CeNi2Sn2 (P4/nmm): theory against experiment

Band gap
- calculated, r2SCAN: 0.00 eV
- calculated, HSE06: 0.00 eV
- expt.: 0 eV (CaBe2Ge2 type, a metal, no gap)